Calculated properties

Compound & System & Method & Remark & Result \\
\hline
Si(110):F (1 F per top Si) & etch step (*Si)(*SiF)2SiF + HF(g) → (*SiF)2SiF2 + *SiH (HF breaking the Si-Si back bond), 1.25 nm² cell & r2SCAN+rVV10 & - & Si-F distance at the transition state (a bond that the reaction forms) 1.87 Å; Si-H distance at the transition state (a bond that the reaction forms) 2.32 Å; fluorine–hydrogen separation in the transition state for the bond that breaks 0.98 Å; TS bond distance of the Si–Si bond cleaved in the reaction 3.10 Å; lower bound on the wavenumber of the unstable (imaginary) mode at the TS 292 1/cm \\
OH-covered SiO$_2$ (0001) surface (α-quartz model) with 9.7 silanediol-type hydroxyls per nm², counted as OH & etch step (*O)2Si(OH)2 + COF2(g) → (*O)2SiF(OH) + COF(OH)(g) (COF2 replacing OH), 1.44 nm² cell & r2SCAN+rVV10 & - & silicon-fluorine distance in the transition-state geometry, for the bond that forms 2.02 Å; oxygen-carbon distance in the transition-state geometry, for the bond that forms 1.48 Å; fluorine-carbon distance in the transition-state geometry, for the bond that breaks 1.64 Å; silicon-oxygen distance in the transition-state geometry, for the bond that breaks 1.75 Å; ω$_{imag}$ at the TS, lower bound on its absolute value 233 1/cm \\
Si$_{0.5}$Ge$_{0.5}$(100)(2×1) with one H per dimer atom & etch step (*Ge)(*GeH)(*Si)SiH + HF(g) → (*Ge)(*GeH)(*Si)SiF + H2(g) (HF replacing H), at a site where one Si atom starts bonded to H at 1.49, Si at 2.36, Ge at 2.40, Ge at 2.45 Å, 1.22 nm² cell & r2SCAN+rVV10 & one random arrangement of the alloy & silicon-fluorine distance in the transition-state geometry, for the bond that forms 2.02 Å; H-H distance at the transition state (a bond that the reaction forms) 0.94 Å; fluorine-hydrogen distance in the transition-state geometry, for the bond that breaks 1.26 Å; silicon-hydrogen distance in the transition-state geometry, for the bond that breaks 1.71 Å; ω$_{imag}$ at the TS, lower bound on its absolute value 993 1/cm \\
β-Si$_3$N$_4$(0001) surface with 6.0 NH$_2$ groups and 6.0 NH groups per nm² & etch step (*N)2(*NH)Si(OH) + HF(g) → (*N)2(*NH)SiF + H2O(g) (HF replacing OH), 1.50 nm² cell & r2SCAN+rVV10 & - & Si-F distance at the transition state (a bond that the reaction forms) 1.72 Å; O-H distance at the transition state (a bond that the reaction forms) 0.97 Å; fluorine–hydrogen separation in the transition state for the bond that breaks 1.78 Å; silicon–oxygen separation in the transition state for the bond that breaks 2.29 Å \\
amorphous Si$_2$N$_2$O with NH$_2$, OH and NH surface densities of 1.7, 3.4 and 3.4 nm⁻², respectively & etch step (*NH)(*O)SiF2 + HF(g) + H2O(g) → (*O)SiF3···*NH2 + H2O(g) (HF adding across the Si-N back bond, with H2O as the proton's relay; once the site has reacted with 1 HF), at the Si that starts bonded to F at 1.58, F at 1.60, O at 1.62 and N at 1.68 Å, 1.18 nm² cell & r2SCAN+rVV10 & one patch of a glass that a learned potential made; one site of one small amorphous model; the surface is metastable, as it has a lower form & Si-F distance at the transition state (a bond that the reaction forms) 1.88 Å; O-H distance at the transition state (a bond that the reaction forms) 1.07 Å; N-H distance at the transition state (a bond that the reaction forms) 1.59 Å; fluorine–hydrogen separation in the transition state for the bond that breaks 1.36 Å; oxygen–hydrogen separation in the transition state for the bond that breaks 1.07 Å; lower bound on the wavenumber of the unstable (imaginary) mode at the TS 335 1/cm \\